{"compound": "Cu₆MgSi₂", "space_group": "P4/mmm, No. 123", "system": "neutral vacant silicon site, 36-atom simulation cell, with respect to the elemental phases", "method": "GGA-PBEsol", "E_f [eV]": 1.34}
{"compound": "RuZr₅", "space_group": "P4/mmm, No. 123", "system": "hafnium substituting for zirconium (site 3 of 3), 1 in every 20 substituted", "method": "GGA-PBEsol", "energy of substitution [eV]": 0.07}
{"compound": "Rh4Pt", "space_group": "I4/m", "method": "PET-OMat-S (machine-learned potential)", "E_f [eV per atom]": -0.02}
{"compound": "PtFe₃(100) surface", "space_group": "I4/mmm, No. 139", "system": "t_film = 7.3 Å", "method": "MEAM (force field)", "surface energy per unit area [J/m2]": 2.69}
{"compound": "Ni₄NbTaZr₂Ge₈", "space_group": "I4mm, No. 107", "method": "HSE06 hybrid DFT", "remark": "doubtful: a missing or small moment may come from starting with too little spin, or none", "electronic density of states near the Fermi level (within about 0.4 eV) [states/eV per atom]": 0.495}
{"compound": "USb2O6", "space_group": "C2/m", "system": "neutral O vacancy (next to 1 U), 36-atom cell, from the pure elements", "method": "MACE-MPA-0+D3(BJ) (machine-learned potential)", "E_f [eV]": 3.48}
{"compound": "SnNi₇", "space_group": "Fm-3m, No. 225", "system": "neutral vacant nickel site (next to 12 Ni), Sn-rich environment, 32 atoms per supercell", "method": "r2SCAN+rVV10", "E_f [eV]": 1.88}
{"compound": "Ca₂CdAsBi(100) surface", "space_group": "Cmc2₁, No. 36", "system": "t_film = 6.7 Å", "method": "GGA-PBEsol", "surface energy per unit area [J/m2]": 0.76}
{"compound": "TiZr₂Si₂(100) surface", "space_group": "P4/mbm, No. 127", "system": "t_film = 13.6 Å", "method": "GAM", "workfunction [eV]": 3.39}
{"compound": "SnFe₅", "space_group": "P-3m1, No. 164", "method": "PET-OMat-S (machine-learned potential)", "K0 [GPa]": 122}
{"compound": "RuMg₂H₆", "space_group": "Fm-3m, No. 225", "system": "neutral magnesium-on-ruthenium antisite, supercell size: 72 atoms", "method": "DSH", "calculated widest gap in the density of states around EF [eV]": 4.589, "calculated energy gap between occupied and unoccupied states [eV]": 4.589}
{"compound": "TiRh2Sn", "space_group": "I4/mmm", "system": "(100) surface, 8.2 Å film", "method": "r2SCAN+SOC", "workfunction [eV]": 4.31}
{"compound": "Ni₂ScSi", "space_group": "P6₃/mmc, No. 194", "system": "neutral vacant nickel site, 32-atom simulation cell, with respect to the elemental phases", "method": "DFT-LDA", "remark": "doubtful: it includes the strain energy of another functional's geometry", "E_f [eV]": 1.80}
{"compound": "Ca4Mg6Zn3In", "space_group": "P1", "method": "HSE06 hybrid DFT", "E_f [eV per atom]": -0.18}
{"compound": "Pb₄SSe₂Te", "space_group": "C2/m, No. 12", "method": "GGA-PBEsol", "frequency of the lowest Γ-point optical mode (negative values denote imaginary frequencies) [cm-1]": 33.13}
{"compound": "AlMnV₄(110) surface", "space_group": "P4/mmm, No. 123", "system": "t_film = 8.4 Å", "method": "GGA-PBEsol", "surface energy per unit area [J/m2]": 2.51}
{"compound": "Sc4CoPd2Zn", "space_group": "R-3m", "system": "(10-10) surface, 6.6 Å film", "method": "AM05", "workfunction [eV]": 2.77}
{"compound": "B2PSb", "space_group": "R3m", "system": "(11-20) surface, 8.6 Å film", "method": "DFT-LDA", "calculated band gap [eV]": 0.24}
{"compound": "delta-Al₃Pd₂(10-10) surface", "system": "t_film = 10.9 Å", "method": "r2SCAN meta-GGA", "surface energy per unit area [J/m2]": 1.94}
{"compound": "PtCoLa₂O₆(010) surface", "space_group": "P2₁/c, No. 14", "system": "t_film = 8.7 Å", "method": "GGA-PBEsol", "surface energy per unit area [J/m2]": 1.01}
{"compound": "RhMoNb₁₄", "space_group": "P4/mmm, No. 123", "system": "tantalum substituting for niobium (site 1 of 5), 1 in every 28 substituted", "method": "HSE06 hybrid DFT", "electronic density of states near the Fermi level (within about 0.4 eV) [states/eV per atom]": 0.860}
{"compound": "Ta2W2S7Te", "space_group": "P1", "system": "neutral S vacancy (site 6 of 7), 24-atom cell, from the pure elements", "method": "PET-OMAD-S (machine-learned potential)", "remark": "doubtful: it includes the strain energy of another functional's geometry", "E_f [eV]": 3.39}
{"compound": "Nb3Ni", "space_group": "Pm-3n", "system": "Pt substituting for Ni, 1 in 8", "method": "r2SCAN+rVV10", "electronic density of states near the Fermi level (within about 0.4 eV) [states/eV per atom]": 1.070}
{"compound": "tritin tetroxide(100) surface", "space_group": "Pbam, No. 55", "system": "t_film = 7.3 Å", "method": "r2SCAN meta-GGA", "calculated direct band gap [eV]": 1.287}
{"compound": "Ti3Sn", "space_group": "I4/mmm", "system": "V substituting for Ti (site 1 of 2), 1 in 27", "method": "HSE06 hybrid DFT", "spin polarisation near the Fermi level [%]": -6.09, "net spin magnetic moment per cell [μ_B]": 0.248, "largest local spin magnetic moment μ_spin [μ_B]": 2.439}
{"compound": "VHf₂Ba₃O₉", "space_group": "P-3m1, No. 164", "system": "neutral vanadium self-interstitial, supercell size: 30 atoms", "method": "HISS", "net spin magnetic moment per cell [μ_B]": 7, "largest local spin magnetic moment μ_spin [μ_B]": 2.153}
{"compound": "Ta3V8Au", "space_group": "P3m1", "method": "GGA-PBEsol", "electronic density of states near the Fermi level (within about 0.4 eV) [states/eV per atom]": 1.018}
{"compound": "GaZn₂LiSe₄", "space_group": "I-42m, No. 121", "system": "neutral vacant selenium site, 40-atom simulation cell, with respect to the elemental phases", "method": "r2SCAN meta-GGA", "E_f [eV]": 3.27}
{"compound": "Co5Se8", "space_group": "I-4m2", "system": "neutral O interstitial, 26-atom cell", "method": "r2SCAN meta-GGA", "largest atomic shift in the host crystal [Å]": 0.356}
{"compound": "Ta8Pt", "space_group": "I4/mmm", "system": "(100) surface, 4.8 Å film", "method": "optB88-vdW", "remark": "doubtful: it includes the strain energy of another functional's geometry", "surface energy per unit area [J/m2]": 3.20}
{"compound": "Al₅Cu₃NiCo(110) surface", "space_group": "P4mm, No. 99", "system": "t_film = 4.1 Å", "method": "HSEsol", "calculated band gap [eV]": 0.00}
{"compound": "RuRh3", "space_group": "I4/mmm", "system": "(100) surface, 3.8 Å film", "method": "GGA-PBEsol", "electronic density of states near the Fermi level (within about 0.2 eV) [states/eV per atom]": 1.897}